Simulation summary

a-SiO₂ (4.1 OH/nm²), reaction (O)2Sn(NMe2)2* + H2O → (O)2Sn(NMe2)(OH)* + HNMe2 (co-reactant's ligand exchange; following O-H* + Sn(NMe2)4 → O-Sn(NMe2)3* + HNMe2 and then O-H* + O-Sn(NMe2)3* → (O)2Sn(NMe2)2* + HNMe2; the grafted Sn is bonded to two O of the surface), computational cell spanning 1.45 nm^2 by r2SCAN+rVV10 (remark: one patch of a glass that a learned potential made) => E_HOMO (slab, vs. vacuum, before reaction) -5.63 eV, vacuum-aligned lowest empty level of the slab before the surface reaction -2.36 eV, change in outward dipole moment per cell from the initial surface to the transition state -0.21 e Å
β-Si3N4(0001) with 6.0 NH2 and 6.0 NH per nm², etch step (*N)2(*NH)SiCl + HCl(g) + H2O(g) → (*N)(*NH)SiCl2 + *NH + H2O(g) (HCl breaking the Si-N back bond (to *N), with H2O as the proton's relay), 1.50 nm² cell by r2SCAN+rVV10 => HOMO level of the slab before the etch step (E_vac = 0) -4.51 eV, LUMO level of the slab before the etch step (E_vac = 0) -0.60 eV, vacuum-referenced energy of the slab's highest occupied state after reaction and desorption of any volatile product -4.88 eV, E_LUMO of the reacted slab (E_vac = 0, any gas product removed) -0.91 eV